First-principles data

| Crystal | Space group | Theory | Result |
|---|---|---|---|
| SnRuNb | P-62m | r²SCAN | Sn 5p orbital occupancy per atom 2.7; occupied Sn 5p band center relative to the Fermi level -3.94 eV |
| WEr₂O₆ | P2/c | r²SCAN | Er 5d orbital occupancy per atom 1.1; occupied Er 5d band centre relative to the VBM -2.74 eV; W 5d orbital occupancy per atom 3.0; occupied W 5d band centre relative to the VBM -4.16 eV; O 2p orbital occupancy per atom 4.9; occupied O 2p band centre relative to the VBM -2.06 eV |